Computed values

At the r²SCAN level, the intermetallic PdAu(100) surface (Pmma, No. 51) (7.0-Å-thick slab) shows a surface energy of 1.19 J/m2.

According to r2SCAN+SOC, a (100) slab of tantalum niobium carbide (TaNb2C3) (P4/nmm, No. 129) (7.9-Å-thick slab) has a surface energy of 3.33 J/m2.

At the MACE-MPA-0 (machine-learned potential) level, a (0001) slab of platinum boride (Pt4B) (R-3m, No. 166) (21.0-Å-thick slab) shows a surface energy of 1.23 J/m2.

At the r²SCAN level, the (10-11) surface of SrMn2F6 (P-31m) (10.5 Å film) shows a surface energy of 0.48 J/m2.

In experiments on MgO (Fm-3m), the mean surface energy is 1 J/m² (298 K). At the rigid-ion Morse (force field) level, the magnesium monoxide(11-20) surface (P6_3mc, No. 186) (6.5-Å-thick slab) shows a surface energy of 1.25 J/m2.

According to PBEsol, the intermetallic NbIrCuAl(110) surface (F-43m, No. 216) (4.3-Å-thick slab) has a surface energy of 2.13 J/m2.

According to HSE06, a (010) slab of yttrium indium selenide (YInSe3) (P2_1/m, No. 11) (4.1-Å-thick slab) has a surface energy of 0.31 J/m2.

According to HSE06, the intermetallic ScPtNiGa(11-20) surface (P-6m2, No. 187) (6.2-Å-thick slab) (remark: doubtful: it includes the strain energy of another functional's geometry) has a surface energy of 1.63 J/m2.

According to PET-OMat-S (machine-learned potential), the (110) surface of Pd3NiCu2 (P4/mmm) (8.3 Å film) has a surface energy of 1.49 J/m2.

At the PBEsol level, the lithium metagallate(110) surface (I-42d, No. 122) (7.9-Å-thick slab) shows a surface energy of 1.32 J/m2.

According to HSE12, the (110) surface of Ca3Pd2Au (P4/mmm) (4.9 Å film) (remark: doubtful: it includes the strain energy of another functional's geometry) has a surface energy of 0.63 J/m2.

According to HSE06, the (110) surface of Hf2RuZn (P4/mmm) (9.1 Å film) (remark: doubtful: it includes the strain energy of another functional's geometry) has a surface energy of 1.97 J/m2.

At the LDA level, the intermetallic FePtCu2(110) surface (P4mm, No. 99) (7.6-Å-thick slab) (remark: doubtful: it includes the strain energy of another functional's geometry) shows a surface energy of 2.57 J/m2.

According to r2SCAN-L, the (10-10) surface of PdAg3 (P63/mmc) (9.8 Å film) (remark: doubtful: it includes the strain energy of another functional's geometry) has a surface energy of 0.94 J/m2.

At the PBEsol level, the intermetallic Ti5NbCo4(110) surface (P4/mmm, No. 123) (8.3-Å-thick slab) shows a surface energy of 2.06 J/m2.

Experimentally, Cu0.8Au0.2 (alloy) has a mean surface energy of 1.16 J/m² (1123 K). At the PET-OMat-S (machine-learned potential) level, the (110) surface of AuCu4 (I4/mmm) (7.7 Å film) shows a surface energy of 1.32 J/m2.